Simulation summary

Compound; Space group; Method; net spin moment [μB/atom]
Ta2Zr7N9; #225; DFT (r2SCAN); 0.00
NaBa3SrSiS4; I-4; DFT (r2SCAN); 0.00
Pt2MgLi; #225; DFT (r2SCAN); 0.00
GaFe3B2; #191; DFT (r2SCAN); 0.00
ZrNb4O8; P-6m2; DFT (r2SCAN); 0.00
TaNi2Te2; Pnma; optB88-vdW; 0.00
AuPdMn; #1; DFT (r2SCAN); 0.00
VRb2Se3; #69; r²SCAN+rVV10; 0.00